Simulation summary

1. Eu₂Mo₄O₁₅ [P-1, No. 2]: r2SCAN shifted to the HSE06 gap n(589 nm) at 56° from the b axis 2.01, refractive index at 589 nm at 20° to the c axis 2.05, index of refraction at 589 nm along a principal axis tilted 26° from a 2.09
2. AsAuSnTe₃ [P2₁/m, No. 11]: r2SCAN+rVV10 shifted to the HSE06 gap refractive index along the b axis at 589 nm 4.63, n(589 nm) nearly ⊥ bc 4.03, refractive index at 589 nm at 4° to the c axis 4.99
3. Ba3GdInS6 [R-3c]: r2SCAN+rVV10 shifted to the HSE06 gap refractive index perpendicular to the c axis at 589 nm 2.42, index of refraction for c-polarized light (589 nm) 2.53
4. Bi₂FeO₆Sn [P2₁/c, No. 14]: r2SCAN+U shifted to the HSE06 gap refractive index along the b axis at 589 nm 2.46, refractive index at 589 nm at 17° to the c axis 2.51, index of refraction at 589 nm along a principal axis tilted 17° from a 2.53
5. CuInSe₈Ti₄ [R3m, No. 160]: r2SCAN shifted to the HSE06 gap refractive index perpendicular to the c axis at 589 nm 3.35, index of refraction for c-polarized light (589 nm) 2.98
6. Ba₂CrO₄ [P2₁/m, No. 11]: r2SCAN+U shifted to the HSE06 gap n(589 nm, E ⊥ ab) 1.94, refractive index along the b axis at 589 nm 1.96, index of refraction for a-polarized light (589 nm) 2.04
7. Cl₆Li₂Mn [P2₁/c, No. 14]: r2SCAN+U shifted to the HSE06 gap refractive index along the b axis at 589 nm 2.34, refractive index at 589 nm at 10° to the c axis 2.36, n(589 nm) nearly ⊥ bc 2.43
8. CuLi₃Nb₄O₁₂ [P1, No. 1]: r2SCAN shifted to the HSE06 gap n(589 nm) at 30° from the b axis 2.31, refractive index at 589 nm at 36° to the c axis 2.48, index of refraction at 589 nm along a principal axis tilted 4° from a 2.50
9. C₁₀H₁₄Cl₄ [P2₁, No. 4]: r2SCAN+rVV10 shifted to the HSE06 gap refractive index along the b axis at 589 nm 1.66, n(589 nm) nearly ⊥ bc 1.67, refractive index at 589 nm at 7° to the c axis 1.78
10. Ca2N2S [C2/c]: r2SCAN shifted to the HSE06 gap refractive index at 589 nm at 45° to the c axis 2.34, index of refraction at 589 nm along a principal axis tilted 32° from a 2.52, n(589 nm) at 3° from the b axis 4.36
11. C13H11N3O7 [P21]: r2SCAN+rVV10 shifted to the HSE06 gap index of refraction at 589 nm along a principal axis tilted 15° from a 1.64, refractive index along the b axis at 589 nm 1.93, refractive index at 589 nm at 20° to the c axis 1.99
12. Mn₂O₆RaSr [P6₃/mmc, No. 194]: r2SCAN+U shifted to the HSE06 gap refractive index perpendicular to the c axis at 589 nm 2.39, index of refraction for c-polarized light (589 nm) 2.52
13. AgLiTe₃U [Cmcm, No. 63]: r2SCAN+rVV10 shifted to the HSE06 gap index of refraction for a-polarized light (589 nm) 3.80, refractive index along the b axis at 589 nm 3.36, index of refraction for c-polarized light (589 nm) 3.20
14. Br₆Li₂Th [P-31m, No. 162]: r2SCAN+rVV10 shifted to the HSE06 gap refractive index perpendicular to the c axis at 589 nm 1.92, index of refraction for c-polarized light (589 nm) 1.87
15. O₃Ra₂Rb₂ [C2/m, No. 12]: r2SCAN+rVV10 shifted to the HSE06 gap refractive index along the b axis at 589 nm 2.01, index of refraction at 589 nm along a principal axis tilted 33° from a 2.02, refractive index at 589 nm at 45° to the c axis 2.27
16. Cr₅MgS₈ [I-4m2, No. 119]: r2SCAN shifted to the HSE06 gap refractive index perpendicular to the c axis at 589 nm 3.19, index of refraction for c-polarized light (589 nm) 3.42
17. InKO [C2/m, No. 12]: r2SCAN+rVV10 shifted to the HSE06 gap n(589 nm) nearly ⊥ bc 2.52, refractive index at 589 nm at 8° to the c axis 2.98, refractive index along the b axis at 589 nm 3.40
18. BaCu₂HfS₄ [I222, No. 23]: r2SCAN shifted to the HSE06 gap index of refraction for a-polarized light (589 nm) 2.59, refractive index along the b axis at 589 nm 2.57, index of refraction for c-polarized light (589 nm) 2.65
19. C₅H₃AgO₃ [P2₁/c, No. 14]: r2SCAN+rVV10 shifted to the HSE06 gap refractive index along the b axis at 589 nm 1.74, n(589 nm, E ⊥ ab) 1.94, index of refraction for a-polarized light (589 nm) 1.96
20. HfSrTe₃ [C2/m, No. 12]: r2SCAN+rVV10 shifted to the HSE06 gap refractive index approximately perpendicular to (001) at a wavelength of 589 nm 3.39, refractive index along the b axis at 589 nm 4.36, index of refraction at 589 nm along a principal axis tilted 4° from a 4.67
21. FePaV2O6 [P1]: r2SCAN+U shifted to the HSE06 gap index of refraction at 589 nm along a principal axis tilted 38° from a 2.22, n(589 nm) at 4° from the b axis 2.53, refractive index at 589 nm at 54° to the c axis 2.67
22. CsO₄PrSi [P2₁/m, No. 11]: r2SCAN shifted to the HSE06 gap refractive index approximately perpendicular to (001) at a wavelength of 589 nm 1.72, refractive index along the b axis at 589 nm 1.72, index of refraction at 589 nm along a principal axis tilted 4° from a 1.76
23. Cu₂GdO₂PrS₂ [P4mm, No. 99]: r2SCAN shifted to the HSE06 gap refractive index perpendicular to the c axis at 589 nm 2.70, index of refraction for c-polarized light (589 nm) 2.55
24. C₂H₃CuN₄ [P2₁/c, No. 14]: r2SCAN+rVV10 shifted to the HSE06 gap n(589 nm) nearly ⊥ bc 1.71, refractive index at 589 nm at 8° to the c axis 2.00, refractive index along the b axis at 589 nm 2.01